Simulation summary

OH,H-passivated AlN(10-10) (1 OH per outermost Al, 1 H per outermost N), recoil ejection of Al from the surface, kick along the outward normal to the Al atom, which has 4 Al-N bonds to the surface and lies 3.09 Å below the highest atom, 0.93 nm² cell at 0 K, one trajectory after a recoil of 24.74 eV / r2SCAN molecular dynamics / atomic-sphere magnetic moment of the Al at t = 4.11 fs: 0.00 μ_B / atomic-sphere magnetic moment of the Al at t = 8.5 fs: 0.00 μ_B / atomic-sphere magnetic moment of the Al at t = 12.38 fs: 0.00 μ_B / atomic-sphere magnetic moment of the Al at t = 17.34 fs: 0.00 μ_B / atomic-sphere magnetic moment of the Al at t = 22.76 fs: 0.11 μ_B / atomic-sphere magnetic moment of the Al at t = 27.68 fs: 0.17 μ_B